Simulation summary

WRhPtNi (I-4m2), neutral Ni-on-W antisite, 32-atom cell, from the pure elements
functional: HSE06
remark: doubtful: it includes the strain energy of another functional's geometry
formation enthalpy: 1.36 eV

Mg2AuIn (P4/mmm), neutral Mg vacancy, 32-atom cell, from the pure elements
functional: HSE06
remark: doubtful: it includes the strain energy of another functional's geometry
formation enthalpy: 1.08 eV

Sr2Pd4GeAs3 (P-4m2), neutral As vacancy defect (4-fold site), pure-element reservoirs, 30-atom supercell
functional: AM05
remark: doubtful: it includes the strain energy of another functional's geometry
formation enthalpy: 1.69 eV

LaRh6Ge4 (P-6m2), neutral Ge vacancy defect (9-fold site), pure-element reservoirs, 33-atom supercell
functional: r2SCAN
formation enthalpy: 3.93 eV

Ba4Ga3Ge (Pmm2), neutral Ga vacancy defect (site 2 of 3), pure-element reservoirs, 32-atom supercell
functional: r2SCAN
formation enthalpy: 1.21 eV

Ta7Cr (R-3m), neutral interstitial B, in the chromium-rich limit, using a cell of 32 atoms
functional: PBEsol
formation enthalpy: -0.49 eV

Pt3NiCuAl7 (Amm2), neutral Al vacancy defect (site 2 of 5), pure-element reservoirs, 24-atom supercell
functional: PET-OMat-S (machine-learned potential)
formation enthalpy: 2.14 eV

Li4Ca3Si2N6 (C2/m), neutral N self-interstitial, pure-element reservoirs, 30-atom supercell
functional: AM05
remark: doubtful: it includes the strain energy of another functional's geometry
formation enthalpy: 2.12 eV

LaAg3Sb2 (P-3m1), neutral La-on-Ag antisite defect (6-fold site), pure-element reservoirs, 36-atom supercell
functional: PBEsol
formation enthalpy: -0.76 eV

La2PbI2 (P-3m1), neutral Pb vacancy defect, pure-element reservoirs, 35-atom supercell
functional: rVV10
remark: doubtful
formation enthalpy: 2.55 eV

Mo3Se3I (R-3), neutral Mo self-interstitial, pure-element reservoirs, 28-atom supercell
functional: optB88-vdW
remark: doubtful: it includes the strain energy of another functional's geometry
formation enthalpy: 1.76 eV

TaAl7 (Fm-3m), neutral Al vacancy (next to 12 Al), 64-atom cell, Al-rich
functional: PBEsol
remark: doubtful
formation enthalpy: -0.03 eV

Ta2Mo2S3Se5 (P3m1), neutral Se vacancy defect (site 1 of 5), pure-element reservoirs, 48-atom supercell
functional: LDA
remark: doubtful: it includes the strain energy of another functional's geometry
formation enthalpy: 3.39 eV

GaAlAsSb (R3m), neutral As-on-Sb antisite defect (next to 1 Al and 3 Ga), pure-element reservoirs, 32-atom supercell
functional: r2SCAN+D3(BJ)
formation enthalpy: -0.52 eV

Ca3LaPt8 (P3m1), neutral Ca vacancy defect (next to 4 Ca and 12 Pt), pure-element reservoirs, 36-atom supercell
functional: PET-OMat-S (machine-learned potential)
formation enthalpy: 2.31 eV

K3ZnF6 (I4/m), neutral interstitial Li, pure-element reservoirs, 30-atom supercell
functional: PBEsol
formation enthalpy: -4.78 eV

NpSbSe (P4/nmm), neutral interstitial N, pure-element reservoirs, 24-atom supercell
functional: LDA
remark: doubtful: it includes the strain energy of another functional's geometry
formation enthalpy: 0.31 eV

Sr3Ag8In3 (C2/m), neutral In vacancy defect (next to 4 Ag and 4 In), pure-element reservoirs, 28-atom supercell
functional: r2SCAN+SOC
remark: doubtful: it includes the strain energy of another functional's geometry
formation enthalpy: 0.99 eV

Ga7P6Sb (R3m), neutral P vacancy defect (site 6 of 6), pure-element reservoirs, 42-atom supercell
functional: HSE06
remark: doubtful: it includes the strain energy of another functional's geometry
formation enthalpy: 3.77 eV

CuB2SnO6 (P-1), neutral Cu-on-B antisite defect, pure-element reservoirs, 30-atom supercell
functional: r2SCAN
formation enthalpy: 7.09 eV

Ta2PdSe6 (C2/m), neutral Pd-on-Se antisite defect (site 3 of 3), pure-element reservoirs, 27-atom supercell
functional: r2SCAN+rVV10
formation enthalpy: 1.61 eV

Pt3Pd13 (Amm2), neutral Pd vacancy defect (site 7 of 7), in the platinum-rich limit, using a cell of 32 atoms
functional: SOGGA11
remark: doubtful: it includes the strain energy of another functional's geometry
formation enthalpy: 1.00 eV

Ti3W5 (C2/m), neutral W vacancy defect (next to 2 Ti and 6 W), in the tungsten-rich limit, using a cell of 24 atoms
functional: HSE06
remark: doubtful: it includes the strain energy of another functional's geometry
formation enthalpy: 3.90 eV

SnSi15 (P3m1), neutral Si vacancy (site 9 of 15), 64-atom cell, Si-rich
functional: MACE-MPA-0 (machine-learned potential)
remark: doubtful: the cells may differ in a second way, such as a distortion that only some of them made, so their differences needn't come from the stated change
formation enthalpy: 2.83 eV

Ba2MgAg2 (P4/mbm), neutral Mg vacancy defect, pure-element reservoirs, 30-atom supercell
functional: PET-MAD-S 1.6 (machine-learned potential)
formation enthalpy: 0.38 eV

TiRuO3 (R-3), neutral interstitial C, pure-element reservoirs, 40-atom supercell
functional: OFR2
remark: doubtful: it includes the strain energy of another functional's geometry
formation enthalpy: 3.68 eV

Sr2Ir4ZnSn3 (P-4m2), neutral Ir-on-Sn antisite defect (4-fold site), pure-element reservoirs, 30-atom supercell
functional: HSE06
remark: doubtful: it includes the strain energy of another functional's geometry
formation enthalpy: 1.68 eV

BaMg7Al5 (Cm), neutral Al self-interstitial, pure-element reservoirs, 26-atom supercell
functional: rSCAN
remark: doubtful: it includes the strain energy of another functional's geometry
formation enthalpy: 1.28 eV

Ba8Bi5Se (I-4), neutral Ba vacancy defect (9-fold site), pure-element reservoirs, 28-atom supercell
functional: PET-OMAD-S (machine-learned potential)
formation enthalpy: 3.29 eV

ordered GaP0.625Sb0.375 (R3), neutral P self-interstitial, pure-element reservoirs, 32-atom supercell
functional: HSE06
remark: doubtful: it includes the strain energy of another functional's geometry
formation enthalpy: 2.35 eV

ZrTi2MoN2 (P2/m), neutral interstitial H, pure-element reservoirs, 24-atom supercell
functional: LDA
remark: doubtful: it includes the strain energy of another functional's geometry
formation enthalpy: -0.82 eV

Zr3GeN2 (P6_3/mmc), neutral Ge vacancy defect, pure-element reservoirs, 36-atom supercell
functional: MACE-MPA-0 (machine-learned potential)
formation enthalpy: 1.58 eV